crystal & case & method & remark & binding energy E_b of the tungsten 4f7/2 level with respect to the Fermi energy after calibration to one experimental line [eV] & W 4f7/2 core-level shift with respect to the substrate line [eV] \\
\hline
clean W(110) surface & surface W atom (bonded to 10 W, and to 2 C and Pt of the adsorbate; 0.1 Å above the adsorbate-free surface's top heavy atom) beside reacted Pt(MeCp)Me3 (split into C8H13Pt (on W) and CH3 (on W)), at a coverage of 0.88/nm² & RPBE ΔSCF on r2SCAN+rVV10 geometries & its lab check passed, but had no case like this; other products may be lower & 31.40 & 0.01 \\